DFT results

Q: What does r²SCAN give for Ca₈Y₂Ni₁₆GeSi₃ [P2₁/c]?
A: The bulk modulus is 105 GPa.

Task: estimate the r²SCAN+rVV10 result for Ca₃CdO₄ [I4/mmm].
Answer: bulk modulus 127 GPa